Within GGA-PBEsol, a freestanding sheet of S2 Ta1 (isotropic in-plane strain of +3%) is found to have a mean distance to the closest neighbouring atom of 2.475 Å, a thickness d from the bottommost to the topmost atom of 2.976 Å, a smallest first-neighbour distance of sulfur of 2.475 Å and a first-shell S bond distance (max.) of 2.475 Å.
Within r2SCAN+rVV10, hexagonal BN (under biaxial strain of +2.4% in the (0001) plane, other dimensions fixed) is found to have an energy difference ΔE with respect to the unstrained lattice of 33.37 meV/atom and an average in-plane stress (tensile positive) of 24.24 GPa.
C2 Pb1 Si1 (space group P-4m2) (fixed SnSiC2 cell) was studied in GW (G0W0 from LDA), where its theoretical E_g equals 1.74 eV.
Sb2SSeI2 (space group Pmn21) was studied in PET-MAD-S 1.6+D3(BJ) (machine-learned potential), where its enthalpy of formation equals -0.51 eV per atom.
Within GFN1-xTB (tight binding), C3 N1 Ti4 (space group R-3m) ((0001) in-plane biaxial strain of +1.5%) is found to have an energy difference ΔE with respect to the unstrained lattice of 6.508 meV/atom and an average in-plane stress (tensile positive) of 6.806 GPa.
La1 Ru6 Sn4 Y1 (space group P6/mmm) was studied in vdW-DF2, where its cell volume per atom equals 22.1 Å³ per atom.
Within r²SCAN, MgCd2HgTe4 (space group Cm) is found to have an a of 17.13 Å, a unit cell dimension b of 4.627 Å, a unit cell dimension c of 7.979 Å, a density of 5.698 g/cm^3, a mean distance to the closest neighbouring atom of 2.821 Å and a lattice parameter β (conventional cell) of 117.8 deg.
Hf2SnSiO8 (space group I-4m2) (+2.4% uniaxial strain along [110]) was studied in GGA-PBE, where its a equals 6.805 Å, its unit cell dimension c equals 6.403 Å, its density equals 7.081 g/cm^3, its mean distance to the closest neighbouring atom equals 1.857 Å, its smallest first-neighbour distance of silicon equals 1.659 Å and its first-shell Si bond distance (max.) equals 1.659 Å.
rock-salt LiCl (space group Fm-3m) was studied in GGA-PBE (remark: doubtful), where its hole effective mass (harmonic mean over directions) equals 1.195 m_e.
Within GGA-PBE, Se1 Te2 Zn3 (space group Imm2) is found to have a transverse acoustic velocity v_T in polycrystalline form of 2.104 km s⁻¹ and a Debye temperature Θ_D from the average sound velocity of 231.5 K.
In2 N5 Sc3 (space group R-3m) was studied in GGA-PBE, where its hole effective mass (harmonic mean over directions) equals 0.419 m_e, its polycrystalline shear modulus in the Voigt-Reuss-Hill approximation equals 108.5 GPa, its Young's modulus E in the Hill approximation equals 271.8 GPa, its elastic stiffness constant C11 equals 367.1 GPa and its elastic stiffness constant C12 equals 103.8 GPa.
alpha-SnS (space group Pnma) was studied in r2SCAN+rVV10, where its Debye temperature Θ_D from the average sound velocity equals 232.2 K. In experiments on it, the Debye temperature is 270 K (orthorhombic, 80 K).